- Re [P63/mmc], free-standing 0.97 nm diameter [2-1-10] nanowire, 14 atoms per repeat: r²SCAN (remark: this method missed its lab check on elements' work functions) work function 4.66 eV
- atomic H adsorbed on the Al/Cu-terminated (001) surface of η2-CuAl (axis setting b < c < a), slab cell with a surface area of 1.23 nm²: rev-vdW-DF2 (remark: the surface itself rearranges) Φ at 12.2 adsorbates per nm² 5.40 eV, average net Bader charge on each adsorbate at 12.2 nm^-2 -0.62 e, Φ at 14.6 adsorbates per nm² 5.52 eV, average net Bader charge on each adsorbate at 14.6 nm^-2 -0.63 e, Φ at 16.2 adsorbates per nm² 5.24 eV, average net Bader charge on each adsorbate at 16.2 nm^-2 -0.62 e
- Al3Ir [P63/mmc], free-standing 1.6 nm diameter [2-1-10] nanowire, 56 atoms per repeat, as Al42Ir14: r²SCAN (remark: this method missed its lab check on elements' work functions; partly reconstructed from the ideal cut) work function 4.11 eV
- rearranged form of bare C54-TiSi₂(001), after adsorbing 11.5 F per nm², 1.57 nm² slab cell: r2SCAN+rVV10 (remark: a rebuilt layer, which a real surface needn't reach) work function Φ 5.01 eV, change in surface work function compared with the surface before modification 0.51 eV